First-principles data

Formula & Theory & C-H bond length in the transition state (breaking bond) [angstrom] & Length of the forming H-O bond in the transition state [angstrom] & ν_imag of the transition state (magnitude, slab frozen) [1/cm] & Q_ads^TS (Bader, net) [e] & ZPE correction to the forward barrier [eV] \\
\hline
surface reaction CH3CH2C(O)CHCHC(ads) + O(ads) → CH3CHC(O)CHCHC(ads) + OH(ads) on Rh(211) & rev-vdW-DF2 & 1.45 & 1.21 & 1298 & -1.27 & -0.18 \\
surface reaction CCH2CH2C(ads) + O(ads) → CCH2CHC(ads) + OH(ads) on Ir(111) & rev-vdW-DF2 & 1.39 & 1.32 & 1576 & -1.11 & -0.15 \\